First-principles data

Compound	Symmetry	Case	Functional	Remark	Result
Al/Ta co-substituted Pca2₁ HfO<sub>2</sub> (Al on 3.12% of cation sites, Ta on 3.12% of cation sites)	-	σ = 0, single SQS configuration, Hf<sub>30</sub>AlTaO<sub>64</sub>	HSE06	not checked against measurements	theoretical bandgap energy (counting any defect levels) 5.36 eV
antipolar orthorhombic (Pbca) HfO2 with Y on 6.25% of the cation sites and compensating vacancies on 1.56% of the O sites, with the dopants filling adjacent cation planes in turn, normal to the polar phase's b axis	-	σ = 0, Hf<sub>30</sub>Y<sub>2</sub>O<sub>63</sub> supercell	r²SCAN	not checked against measurements	theoretical bandgap energy (counting any defect levels) 4.27 eV
polar orthorhombic (Pca21) HfO2 with Ce on 12.5% of the cation sites, with the dopants clustered on neighbouring sites	-	stress-free, Hf28Ce4O64 cell, uniform polarization reversal through the tetragonal structure	HSE06 on r²SCAN+rVV10 geometries	-	theoretical bandgap energy (at the transition state) 4.08 eV
titanium-doped Hf<sub>0.5</sub>Zr<sub>0.5</sub>O<sub>2</sub>, monoclinic P21/c polymorph, 25% cation-site doping	-	σ = 0, single SQS configuration, Hf<sub>12</sub>Zr<sub>12</sub>Ti<sub>8</sub>O<sub>64</sub>	LDA	not checked against measurements	theoretical bandgap energy (counting any defect levels) 2.76 eV
tetragonal P42/nmc phase of HfO<sub>2</sub> with 12.5% Si on cation sites, the dopants filling neighbouring cation planes one after another, planes normal to the polar phase's b axis	-	σ = 0, Hf<sub>28</sub>Si<sub>4</sub>O<sub>64</sub> supercell	r²SCAN+rVV10	not checked against measurements	theoretical bandgap energy (counting any defect levels) 4.80 eV
scandium-doped wurtzite AlN, 33.3% of cation sites, column-ordered along the c direction	-	σ = 0, Al<sub>32</sub>Sc<sub>16</sub>N<sub>48</sub> supercell	HSE06 on r²SCAN+rVV10 geometries	this method missed its lab check	theoretical bandgap energy (counting any defect levels) 4.56 eV
silicon-doped HfO<sub>2</sub> in the polar Pca2_1 phase, Si on 3.12% of cation sites	-	zero stress, single Hf<sub>31</sub>SiO<sub>64</sub> SQS, homogeneous polarization switching via the tetragonal phase	HSE06 on r²SCAN+rVV10 geometries	-	theoretical bandgap energy (at the transition state) 6.38 eV
anatase TiO<sub>2</sub>:Sc,Ta (1 Sc and 1 Ta at Ti sites, 8-formula-unit cell)	-	lowest in energy of the arrangements tried, relaxed to σ<sub>ij</sub> = 0, P-42m space group	HSE06 on r²SCAN+rVV10 geometries	not checked against measurements	theoretical bandgap energy 3.66 eV
titanium-doped Hf<sub>0.5</sub>Zr<sub>0.5</sub>O<sub>2</sub> in the polar Pca2_1 phase, Ti on 6.25% of cation sites	-	(111) film biaxially strained by -3%, one Hf<sub>15</sub>Zr<sub>15</sub>Ti<sub>2</sub>O<sub>64</sub> SQS, P reversal in 32 f.u., lowest path found, path unconstrained	HSE06 on r²SCAN+rVV10 geometries	-	theoretical bandgap energy (at the transition state) 4.81 eV
wurtzite GaN co-doped with Mg (6.25% of cation sites) and Mo (2.08% of cation sites)	-	σ = 0, single SQS configuration, Ga<sub>44</sub>Mg<sub>3</sub>MoN<sub>48</sub>	HSE06	this method missed its lab check	theoretical bandgap energy (counting any defect levels) 2.20 eV
layered hexagonal (held flat) Ga0.75Sc0.25N with In on 8.33% of the cation sites	-	stress-free, one quasi-random Ga32Sc12In4N48 cell	r²SCAN	the same calculation in HSE06 missed its lab check	theoretical bandgap energy (counting any defect levels) 1.83 eV
non-polar orthorhombic (Pbcn) Hf0.75Zr0.25O2 with uncompensated vacancies on 3.12% of the O sites	-	σ = 0, single SQS configuration, Hf<sub>24</sub>Zr<sub>8</sub>O<sub>62</sub>	HSE06 on r²SCAN+rVV10 geometries	not checked against measurements	theoretical bandgap energy (counting any defect levels) 1.80 eV
vacancy-compensated 12.5 cation% Y-doped ZrO<sub>2</sub> in the polar Pca21 structure (3.12% of O sites vacant, layer-by-layer dopant filling of adjoining cation planes stacked along a)	-	polar–spacer layer exchange pathway, uniform ferroelectric switching in a Zr<sub>28</sub>Y<sub>4</sub>O<sub>62</sub> supercell at zero stress	HSE06 on r²SCAN+rVV10 geometries	the polar phase is strongly distorted	theoretical bandgap energy (at the transition state) 4.74 eV
Zr<sub>2</sub>Ba<sub>3</sub>O<sub>7</sub>	No. 139	-	DD-PBE0 on r²SCAN+rVV10 geometries	functionals give different space groups	theoretical bandgap energy 5.13 eV
a 3-layer stack of WSe2 in AbA BcB AbA stacking	-	sites lettered from the bottom, anions in capitals	optB86b-vdW	not checked against measurements	theoretical bandgap energy 1.20 eV
polar orthorhombic (Pca21) ZrO2 with Ti on 6.25% of the cation sites	-	(111) film at +1% biaxial strain, one quasi-random Zr30Ti2O64 cell, lowest unconstrained path found for polarization reversal in 32 formula units	HSE06 on r²SCAN+rVV10 geometries	-	theoretical bandgap energy (at the transition state) 4.99 eV
wurtzite-structure AlN with 4.17% of its cation sites occupied by Yb	-	σ = 0, single SQS configuration, Al<sub>46</sub>Yb<sub>2</sub>N<sub>48</sub>	r²SCAN	the same calculation in HSE06 missed its lab check; 4f levels left out	theoretical bandgap energy (counting any defect levels) 4.73 eV
Ge-substituted wurtzite Al<sub>0.75</sub>Sc<sub>0.25</sub>N (cation-site fraction 6.25%) with compensating cation vacancies (cation-site fraction 2.08%)	-	σ = 0, single SQS configuration, Al<sub>32</sub>Sc<sub>12</sub>Ge<sub>3</sub>N<sub>48</sub>	HSE06 on r²SCAN+rVV10 geometries	this method missed its lab check	theoretical bandgap energy (counting any defect levels) 3.87 eV
monoclinic ZrO<sub>2</sub>, space group P21/c, doped with chromium (18.8% of cation sites) and containing 4.69% compensating oxygen vacancies	-	σ = 0, single SQS configuration, Zr<sub>26</sub>Cr<sub>6</sub>O<sub>61</sub>	HSE06	not checked against measurements	theoretical bandgap energy (counting any defect levels) 3.12 eV
orthorhombic Pca2_1 HfO<sub>2</sub> doped with Sn on 6.25% of the cation sites, with uncompensated vacancies on 3.12% of the O sites	-	σ = 0, single SQS configuration, Hf<sub>30</sub>Sn<sub>2</sub>O<sub>62</sub>	HSE06 on r²SCAN+rVV10 geometries	not checked against measurements	theoretical bandgap energy (counting any defect levels) 3.62 eV
(La, P) co-doped rutile TiO<sub>2</sub> with 1 La and 1 P on Ti sites in 8 formula units	-	minimum-energy configuration among those examined, symmetry P1, at zero applied stress	DD-PBE0 on r²SCAN+rVV10 geometries	not checked against measurements; the rutile cell is partly reconstructed	theoretical bandgap energy 4.61 eV
wurtzite GaN with Mg on 16.7% of the cation sites and Nb on 8.33% of the cation sites	-	stress-free, one quasi-random Ga36Mg8Nb4N48 cell	HSE06	this method missed its lab check	theoretical bandgap energy (counting any defect levels) 2.84 eV
tetragonal (P42/nmc) ZrO2 with Si on 6.25% of the cation sites, with the dopants filling adjacent cation planes in turn, normal to the polar phase's c axis	-	stress-free, Zr30Si2O64 cell	HSE06	not checked against measurements; the tetragonal cell is distorted, and is tetragonal only on average	theoretical bandgap energy (counting any defect levels) 5.73 eV
t-ZrO<sub>2</sub> (space group P42/nmc) co-doped with 12.5% La and 6.25% Ti on cation sites plus 3.12% compensating V_O per O site	-	σ = 0, single SQS configuration, Zr<sub>26</sub>La<sub>4</sub>Ti<sub>2</sub>O<sub>62</sub>	LDA	not checked against measurements; the tetragonal cell is distorted, and is tetragonal only on average	theoretical bandgap energy (counting any defect levels) 3.26 eV